First-principles data

r²SCAN+rVV10 predicts that a surface Si atom (bonded to O and 2 Si, and to C of the adsorbate; 1.4 Å below the adsorbate-free surface's top heavy atom) beside reacted NiCp2 (inserted into a surface Si-Si bond) on Si(100)(2×1) with 0.5 ML OH and 0.5 ML H paired on each dimer, with OH confined to one side of the row (surface coverage 0.85 nm⁻²) (remark: the surface is metastable, as it has a lower form; other products may be lower) has a bond distance R(Si–O) of 1.67 Å, a Si-Si bond distance of 2.36 Å and a Si–C(ads) bond length of 1.91 Å.
r²SCAN+rVV10 predicts that a surface Si atom (bonded to 2 O and N, and to O of the adsorbate; 1.8 Å below the adsorbate-free surface's top heavy atom) beside the adsorbed product of the step NH2* + H2O2 → OOH* + NH3 on amorphous Si₂N₂O slab with 1.7 NH₂/nm², 3.4 OH/nm² and 3.4 NH/nm² on its surface (surface coverage 0.85 nm⁻²) (remark: one small patch, and a learned potential made the glass; the surface is metastable, as it has a lower form; the product may have lower forms) has a bond distance R(Si–O) of 1.63 Å, a bond distance R(Si–N) of 1.69 Å and a Si–O(ads) bond length of 1.66 Å.